Computed values

rev-vdW-DF2 predicts that solid C10H30O11Si8 (SMILES C[Si]1(C)O[Si]2(C)O[Si]3(C)O[Si](C)(C)O[Si]4(C)O[Si](C)(O2)O[Si](C)(O1)O[Si](C)(O3)O4) (molecular crystal, space group Pnna, 8 formula units per primitive cell) has a density of 1.474 g/cm³, a shortest lattice constant of 8.410 Å, a middle lattice constant of 16.726 Å and a longest lattice constant of 35.293 Å.
rev-vdW-DF2 gives solid Y(hfac)3(C4H6N2)2 (C4H6N2 has SMILES Cn1ccnc1) (molecular lattice, sp. gr. C2/c, primitive-cell Z = 2, hypothetical packing borrowed from the Dy congener, ordered version of a disordered structure) a density of 1.791 g/cm³, a lattice constant along the unique axis of 10.628 Å and a lowest optical phonon wavenumber at Γ of 14 cm-1.
DFT (PBEsol) gives randomly distributed Pt_W substitutional defects in W (Im-3m, cubic) (concentration of 3.0 per 100 host sites) a density of 19.7 g/cm³ and a volume change from the perfect crystal with as many sites (uncertain by 0.5 points or more) of -0.1 %.
DFT (PBEsol) gives randomly distributed S_Si substitutional defects in TiSi2 (Fddd, orthorhombic) (concentration 4% on the silicon sublattice, 2.9 per 100 sites overall) a density of 4.20 g/cm³ and a volume change from the perfect crystal with as many sites (uncertain by 0.5 points or more) of -0.1 %.